tetragonal Zn2SeS in P-4m2, tetragonal was studied in PBE+U (remark: doubtful: it includes the strain energy of another functional's geometry), where its energy of mixing from ZnSe and ZnS in the F-43m structure equals 9.635 meV/atom.